DFT results

r2SCAN predicts that the (110) surface of RbAg3Te2 in C2/m (4.3 Å film) has a surface energy of 0.3 J/m2. PBEsol predicts that the (110) surface of Y3Au2Ge4 in C2/m (8.0 Å film) has a surface energy of 1.1 J/m2. PBEsol predicts that Ce₂O₂S(112̄0) in No. 164 (3.9 Å slab) has a surface energy of 1.0 J/m2. PBEsol predicts that CdSnO₃(112̄0) in No. 161 (8.3 Å slab) has a surface energy of 1.2 J/m2. PBEsol gives ScCoPdAl(110) in No. 216 (6.5 Å slab) a surface energy of 1.6 J/m2. SevenNet-l3i5 (machine-learned potential) gives CoPt₂Ni₄(112̄0) in No. 160 (5.2 Å slab) a surface energy of 2.1 J/m2. HSE12 gives Sb₃Te₂(101̄1) in No. 166 (10.9 Å slab) (remark: doubtful: it includes the strain energy of another functional's geometry) a surface energy of 0.2 J/m2. HSE06 predicts that V₂MoPd(110) in No. 123 (8.7 Å slab) (remark: doubtful: it includes the strain energy of another functional's geometry) has a surface energy of 2.2 J/m2. r2SCAN+rVV10 gives HfNiGe(010) in No. 62 (3.8 Å slab) a surface energy of 2.3 J/m2. LDA predicts that the (11-20) surface of Ga4AlP3As2 in R3m (5.9 Å film) (remark: doubtful: it includes the strain energy of another functional's geometry) has a surface energy of 1.0 J/m2. LDA gives Mg₂Cd₃S₅(010) in No. 44 (10.2 Å slab) (remark: doubtful: it includes the strain energy of another functional's geometry) a surface energy of 0.7 J/m2. MACE-MPA-0 (machine-learned potential) predicts that the (100) surface of PrAgSb2 in P4/nmm (6.5 Å film) has a surface energy of 0.9 J/m2.